Calculated properties

When Pt2Co5Ni in Immm is calculated with MACE-MPA-0 (machine-learned potential), the GH is 112.9 GPa, the VRH Young's modulus is 289.1 GPa, the highest Γ-point phonon frequency of the simulation cell is 250.1 1/cm, the PtNi3–PtCo3 mixing energy (Cmmm endmembers as reference) is -3.34 meV atom⁻¹, the ν_VRH is 0.281 and the vL (polycrystal) is 5.448 km/s. When NiAg2Cu3 intermetallic in C2/m, no. 12 is calculated with EAM (force field), the GH is 23.94 GPa, the VRH Young's modulus is 67.44 GPa, the ν_VRH is 0.408, the vL (polycrystal) is 4.087 km/s, the transverse elastic wave velocity in the polycrystal is 1.608 km/s and the Debye temperature from elastic wave velocities is 225.7 K. We ran SevenNet-0 (machine-learned potential) on In2TeS in Pmn21 and found that its GH is 11.23 GPa, its VRH Young's modulus is 29.80 GPa, its ν_VRH is 0.327, its vL (polycrystal) is 2.786 km/s, its transverse elastic wave velocity in the polycrystal is 1.411 km/s and its Debye temperature from elastic wave velocities is 153.9 K. When ordered Cs0.75Rb0.25Au in Im-3m, no. 229 is calculated with LDA, the GH is 9.23 GPa, the VRH Young's modulus is 24.19 GPa, the highest Γ-point phonon frequency of the simulation cell is 81.48 1/cm, the CsAu–RbAu mixing energy (Pm-3m endmembers as reference) is 5.278 meV atom⁻¹, the ν_VRH is 0.311 and the vL (polycrystal) is 2.038 km/s. We ran PET-OMAD-S+D3(BJ) (machine-learned potential) on ordered Cd0.5Zn0.5Se0.25Te0.75 in Pmm2, no. 25 and found that its GH is 17.67 GPa and its VRH Young's modulus is 47.62 GPa. When SnPb5S4Se2 in Cmmm is calculated with MACE-MPA-0 (machine-learned potential), the GH is 21.42 GPa, the VRH Young's modulus is 55.92 GPa, the highest Γ-point phonon frequency of the simulation cell is 186.6 1/cm, the Pb3S2Se–Sn3S2Se mixing energy (I4/mmm endmembers as reference) is -1.720 meV atom⁻¹, the ν_VRH is 0.305 and the vL (polycrystal) is 3.269 km/s. When ordered Ta0.5Nb0.5Te4 in P422, no. 89 is calculated with r²SCAN, the GH is 24.23 GPa, the VRH Young's modulus is 60.11 GPa, the highest Γ-point phonon frequency of the simulation cell is 216.3 1/cm, the NbTe4–TaTe4 mixing energy (P4/mcc endmembers as reference) is -0.761 meV atom⁻¹, the ν_VRH is 0.240 and the vL (polycrystal) is 3.147 km/s. When HgTe in F-43m is calculated with PBE (remark: doubtful), the GH is 10.39 GPa, the VRH Young's modulus is 28.27 GPa, the elastic tensor component C11 is 41.37 GPa, the elastic tensor component C12 is 30.17 GPa, the elastic tensor component C44 is 15.69 GPa and the ν_VRH is 0.361. As measured, it has a shear modulus of 14.6 GPa (290 K, Hill average from single-crystal stiffnesses), a Young's modulus of 39.4 GPa (290 K, Hill average from single-crystal stiffnesses), a C11 of 54.8 GPa (zincblende, 290 K), a C12 of 38.1 GPa (zincblende, 290 K), a C44 of 21.23 GPa (single crystal, 298 K) and a Poisson's ratio of 0.35 (290 K, Hill average from single-crystal stiffnesses). When ordered In0.5Al0.5P0.75As0.25 in Cmm2, no. 35 is calculated with PBE, the GH is 36.52 GPa, the VRH Young's modulus is 92.78 GPa, the ν_VRH is 0.270, the empirical-model Hv is 5.515 GPa, the vL (polycrystal) is 5.463 km/s and the transverse elastic wave velocity in the polycrystal is 3.066 km/s. We ran PET-MAD-S 1.6 (machine-learned potential) on Ag9Ga2Sn intermetallic in P-3m1, no. 164 and found that its GH is 16.92 GPa, its VRH Young's modulus is 47.24 GPa, its highest Γ-point phonon frequency of the simulation cell is 158.8 1/cm, its Ag3Ga–Ag3Sn mixing energy (Pm-3m endmembers as reference) is 8.092 meV atom⁻¹, its ν_VRH is 0.396 and its vL (polycrystal) is 3.196 km/s. When WSiC2 in R3m is calculated with PET-OMAD-S (machine-learned potential), the GH is 82.90 GPa, the VRH Young's modulus is 221.9 GPa, the elastic tensor component C11 is 351.0 GPa, the elastic tensor component C12 is 143.9 GPa, the elastic tensor component C13 is 158.2 GPa and the elastic tensor component C33 is 450.8 GPa. When Si4GeSn3 in P2 is calculated with GFN1-xTB (tight binding) (remark: doubtful: this method may have relaxed the cell to another structure than the given one), the GH is 22.10 GPa and the VRH Young's modulus is 59.91 GPa. When MnCoBi3Sb in Pm is calculated with SevenNet-l3i5 (machine-learned potential) (remark: doubtful: it relaxed to a cell whose proportions differ from the given one's by over 8%), the GH is 19.68 GPa, the VRH Young's modulus is 53.31 GPa, the highest Γ-point phonon frequency of the simulation cell is 201.7 1/cm and the MnCoSb4–MnCoBi4 mixing energy (P2/m endmembers as reference) is 8.521 meV atom⁻¹. When PdAuCu2Sn2 in I4mm is calculated with PET-OMAD-S (machine-learned potential), the GH is 29.44 GPa, the VRH Young's modulus is 81.25 GPa, the elastic tensor component C11 is 143.8 GPa, the elastic tensor component C12 is 93.60 GPa, the elastic tensor component C13 is 100.2 GPa and the elastic tensor component C33 is 138.3 GPa. When Ni2GeSi in P21 is calculated with MACE-MPA-0 (machine-learned potential), the GH is 44.60 GPa and the VRH Young's modulus is 122.2 GPa. When rock-salt YN in Fm-3m is calculated with LDA (remark: doubtful), the GH is 132.1 GPa, the VRH Young's modulus is 318.9 GPa, the elastic tensor component C11 is 370.3 GPa, the elastic tensor component C12 is 86.74 GPa, the elastic tensor component C44 is 126.1 GPa and the ν_VRH is 0.207.